Hf2 P4 Pd4 Zr1 (Pm, No. 6)
functional: DFT-r2SCAN
C46: -1.3 GPa

Mn1 Pd1 Te1 (F-43m, No. 216)
functional: DFT-r2SCAN
C11: 105 GPa
C12: 82.0 GPa
C44: 23.2 GPa

Y3Pt7Cu2 (R-3m)
functional: DFT-r2SCAN
C11: 283 GPa
C12: 142 GPa
C13: 114 GPa
C33: 281 GPa
C44: 41.1 GPa
C14: 15.1 GPa

FePt5 (C2/m)
functional: DFT-r2SCAN
C46: 15.5 GPa

In2 Mg1 Pd4 Y1 (R-3m, No. 166)
functional: DFT-r2SCAN
C11: 181 GPa
C12: 88.8 GPa
C13: 85.2 GPa
C33: 156 GPa
C44: 29.6 GPa
C14: -14.6 GPa

As5 La1 (P2_1/m, No. 11)
functional: DFT-r2SCAN
C44: 19.3 GPa
C55: 28.1 GPa
C66: 29.4 GPa
C15: -11.3 GPa
C25: -1.1 GPa
C35: -18.2 GPa

Ca4 Pd5 Zr1 (P4/mmm, No. 123)
functional: DFT-r2SCAN
C11: 104 GPa
C12: 65.2 GPa
C13: 46.0 GPa
C33: 112 GPa
C44: 27.9 GPa
C66: 31.6 GPa

HoCrO3 (Pnma)
functional: r2SCAN+U
C44: 93.3 GPa
C55: 124 GPa
C66: 126 GPa

Ca1 Sc1 Zn4 (Pmmm, No. 47)
functional: DFT-r2SCAN
C11: 77.0 GPa
C12: 35.4 GPa
C13: 38.3 GPa
C22: 155 GPa
C23: 41.0 GPa
C33: 139 GPa

In3 Zn3 Zr2 (Pmmm, No. 47)
functional: DFT-r2SCAN
C44: 68.1 GPa
C55: 64.8 GPa
C66: 66.6 GPa

Cs2SeF6 (P-3m1)
functional: DFT-r2SCAN
C11: 45.7 GPa
C12: 19.5 GPa
C13: 15.7 GPa
C33: 30.8 GPa
C44: 12.2 GPa
C14: -3.5 GPa

Al12 Eu3 Rh4 (P6_3/mmc, No. 194)
functional: DFT-r2SCAN
C11: 224 GPa
C12: 71.2 GPa
C13: 52.1 GPa
C33: 220 GPa
C44: 73.9 GPa

MgZrBi2 (P4/mmm)
functional: r2SCAN+rVV10
C11: 112 GPa
C12: 54.7 GPa
C13: 40.2 GPa
C33: 128 GPa
C44: 17.4 GPa
C66: 57.5 GPa

Mo1 Nb1 W2 (Immm, No. 71)
functional: DFT-r2SCAN
C44: 153 GPa
C55: 99.0 GPa
C66: 109 GPa

Fe1 La2 Mg1 Y1 (P4/mmm, No. 123)
functional: DFT-r2SCAN
C11: 59.3 GPa
C12: 33.9 GPa
C13: 29.1 GPa
C33: 63.6 GPa
C44: 20.3 GPa
C66: 23.3 GPa

C1 Ru2 Si2 Sr2 (C2/m, No. 12)
functional: DFT-r2SCAN
C44: 49.2 GPa
C55: 36.8 GPa
C66: 49.2 GPa
C15: -3.5 GPa
C25: 9.3 GPa
C35: -23.1 GPa

Cu2 La8 Ni1 (C2/m, No. 12)
functional: DFT-r2SCAN
C46: 3.9 GPa

Cu1 Pd2 Pt5 (I4/mmm, No. 139)
functional: DFT-r2SCAN
C11: 303 GPa
C12: 216 GPa
C13: 196 GPa
C33: 301 GPa
C44: 84.8 GPa
C66: 110 GPa

Cl14 Fe1 Zr6 (Cmce, No. 64)
functional: r2SCAN+rVV10
C44: 23.8 GPa
C55: 19.3 GPa
C66: 10.6 GPa

F4 O2 Rh1 (P-1, No. 2)
functional: r2SCAN+rVV10
C24: 0.4 GPa
C25: -1.1 GPa
C26: 0.5 GPa
C34: 0.5 GPa
C35: -2.2 GPa
C36: -1.0 GPa

I2 In1 Tl1 (Amm2, No. 38)
functional: r2SCAN+rVV10
C44: 7.6 GPa
C55: 7.8 GPa
C66: 21.9 GPa

Ba8 In2 Mg1 (C2/m, No. 12)
functional: DFT-r2SCAN
C46: -0.8 GPa

Ba1 Mn1 O9 Si3 (P-6c2, No. 188)
functional: r2SCAN+U
C11: 213 GPa
C12: 77.0 GPa
C13: 89.9 GPa
C33: 236 GPa
C44: 68.1 GPa

Sc2 Se3 (Immm, No. 71)
functional: DFT-r2SCAN
C11: 125 GPa
C12: 24.6 GPa
C13: 24.3 GPa
C22: 151 GPa
C23: 24.9 GPa
C33: 69.4 GPa